reaction Mo(cyclo[CCHCHCHCHCH])* → Mo* + cyclo[CCHCHCHCHCH]* on Mo/N-terminated β-Mo2N(001) by harmonic transition-state theory on optB88-vdW//rev-vdW-DF2 (remark: the same calculation in rev-vdW-DF2 missed its lab check on barriers) -> log10 k$_{fwd}$ (s⁻¹) at 200 °C 5.2, log10 k$_{fwd}$ (s⁻¹) at 300 °C 6.6, log10 k$_{fwd}$ (s⁻¹) at 400 °C 7.6, lg(k$_{rev}$/s⁻¹) at 300 °C, site-normalised, unit coverages 7.7
ligand dissociation on Al/Ni-terminated NiAl(110) (*Ni(cyclo[CCHCHCHCH])(CH$_2$CHCH$_2$) → *Ni(CH$_2$CHCH$_2$) + *cyclo[CCHCHCHCH]) by harmonic transition-state theory on optB88-vdW//rev-vdW-DF2 (remark: the same calculation in rev-vdW-DF2 missed its lab check on barriers) -> log10 k$_{fwd}$ (s⁻¹) at 200 °C 7.2, log10 k$_{fwd}$ (s⁻¹) at 300 °C 8.3, log10 k$_{fwd}$ (s⁻¹) at 400 °C 9.1, lg(k$_{rev}$/s⁻¹) at 300 °C, site-normalised, unit coverages 9.5
the reaction MoCp(CO)2(NO)* → Mo(cyclo[CCHCHCHCH])(CO)2(NO)* + H* on Mo(110) precovered with 11.4 H per nm², 1.75 nm² cell by harmonic transition-state theory on optB88-vdW//rev-vdW-DF2 (remark: the same calculation in rev-vdW-DF2 missed its lab check on clean surfaces' barriers; an adsorbed state may be short-lived; the barrier may be too high, as the path starts above the reactants' lowest state; may be too fast, as any rise to the separated fragments isn't counted) -> log10 k$_{fwd}$ (s⁻¹) at 200 °C -4.6, log10 k$_{fwd}$ (s⁻¹) at 300 °C -1.5, log10 k$_{fwd}$ (s⁻¹) at 400 °C 0.8
adsorbed-state conversion of Ti(NH$_2$)Cl into Ti(HCl)(NH) on (100)-oriented TiN with nitrogen/titanium surface termination by harmonic transition-state theory on RPBE//rev-vdW-DF2 -> log10 k$_{fwd}$ (s⁻¹) at 200 °C -15.1, log10 k$_{fwd}$ (s⁻¹) at 300 °C -9.8, log10 k$_{fwd}$ (s⁻¹) at 400 °C -6.2, lg(k$_{rev}$/s⁻¹) at 300 °C 12.5
hydrogen-transfer step N$_2$H$_4$* + Me-amd* → NH$_2$NH* + HMe-amd* over Ru(10$\bar{1}$5), HMe-amd: N,N'-dimethylacetamidine, Me-amd: N,N'-dimethylacetamidinate by harmonic transition-state theory on r2SCAN+rVV10//rev-vdW-DF2 (remark: the same calculation in rev-vdW-DF2 missed its lab check on barriers) -> log10 of the forward rate coefficient in s⁻¹ per surface site at 200 °C, for unit coverages of the reactants 1.9, log10 of the forward rate coefficient in s⁻¹ per surface site at 300 °C, for unit coverages of the reactants 3.6, log10 of the forward rate coefficient in s⁻¹ per surface site at 400 °C, for unit coverages of the reactants 4.7, lg(k$_{rev}$/s⁻¹) at 300 °C, site-normalised, unit coverages 4.5
dissociation of adsorbed SiCl(CH$_3$)$_3$ into adsorbed Si(CH$_3$)$_3$ and Cl on Ni(111) by harmonic transition-state theory on r2SCAN+rVV10//rev-vdW-DF2 (remark: the same calculation in rev-vdW-DF2 missed its lab check on barriers) -> log10 k$_{fwd}$ (s⁻¹) at 200 °C 4.6, log10 k$_{fwd}$ (s⁻¹) at 300 °C 5.9, log10 k$_{fwd}$ (s⁻¹) at 400 °C 6.8, lg(k$_{rev}$/s⁻¹) at 300 °C, site-normalised, unit coverages -1.8, log₁₀ of the surface reaction probability per collision from the gas phase at 300 °C -4.3
Ta(NH)I* + HI* formation from Ta(HI)(NH)I* on the (10$\bar{1}$1) plane of ε-TaN with a terminating N layer by harmonic transition-state theory on rev-vdW-DF2 (remark: this method missed its lab check on barriers) -> log10 k$_{fwd}$ (s⁻¹) at 200 °C 11.1, log10 k$_{fwd}$ (s⁻¹) at 300 °C 11.4, log10 k$_{fwd}$ (s⁻¹) at 400 °C 11.6, lg(k$_{rev}$/s⁻¹) at 300 °C, site-normalised, unit coverages 9.3
dissociation of adsorbed cyclo[CH$_2$CH$_2$CHCHCH] into adsorbed cyclopentadiene and H on the Si-terminated (10$\bar{1}$2) surface of NbSi$_2$ by harmonic transition-state theory on r2SCAN+rVV10//rev-vdW-DF2 (remark: the same calculation in rev-vdW-DF2 missed its lab check on barriers; the surface itself rearranges; the barrier may be far too high, as the path may not begin at the reactant's lowest pose) -> log10 k$_{fwd}$ (s⁻¹) at 200 °C 0.0, log10 k$_{fwd}$ (s⁻¹) at 300 °C 2.4, log10 k$_{fwd}$ (s⁻¹) at 400 °C 4.0, lg(k$_{rev}$/s⁻¹) at 300 °C, site-normalised, unit coverages 1.9